Computed values

compound	space group	case	method	result
PdSr2O3	Immm, #71	-	DFT-r2SCAN	calculated Kane parameter E_p for the transition across the lowest direct bandgap 0.00 eV; calculated absorption onset relative to the band gap 1.56 eV
SnHg3F6	P21/c, #14	-	DFT-r2SCAN	calculated Kane parameter E_p for the transition across the lowest direct bandgap 3.33 eV
InHg2NaO4	C2/m, #12	gap: HSE06, wavelength: 589, thickness: 500	DFT-r2SCAN	calculated Kane parameter E_p for the transition across the lowest direct bandgap 0.00 eV
ZrK2S3	Cmc21, #36	gap: HSE06, wavelength: 589, thickness: 500	r2SCAN+rVV10	calculated Kane parameter E_p for the transition across the lowest direct bandgap 0.48 eV
KPd2Se3	P-3m1	-	DFT-r2SCAN	calculated Kane parameter E_p for the transition across the lowest direct bandgap 0.38 eV
ZnMg2BN3	R3m, #160	-	r2SCAN+rVV10	calculated Kane parameter E_p for the transition across the lowest direct bandgap 2.66 eV
1T-SnSe2	P-3m1, #164	-	r2SCAN+rVV10	calculated Kane parameter E_p for the transition across the lowest direct bandgap 0.21 eV; calculated absorption onset relative to the band gap 0.57 eV
SbPSe3	R3m, #160	-	r2SCAN+rVV10	calculated Kane parameter E_p for the transition across the lowest direct bandgap 2.36 eV
Cu3NaO2	Ibam, #72	-	DFT-r2SCAN	calculated Kane parameter E_p for the transition across the lowest direct bandgap 0.12 eV
delafossite AlCuO2	R-3m, #166	-	DFT-r2SCAN	calculated Kane parameter E_p for the transition across the lowest direct bandgap 3.05 eV
ZnCa2N2	I4/mmm, #139	-	DFT-r2SCAN	calculated Kane parameter E_p for the transition across the lowest direct bandgap 0.00 eV
Y4CdCl12	C2/m	-	r2SCAN+rVV10	calculated Kane parameter E_p for the transition across the lowest direct bandgap 0.01 eV